DFT results

We ran r2SCAN+rVV10 on BaCdGe (P-6m2) and found that its crystallographic density Dx is 5.90 g/cm^3, its decomposition energy (negative if stable) is 25 meV/atom, its E_coh per atom is 3.10 eV/atom and its total DOS at the Fermi energy is 0.27 per eV per atom.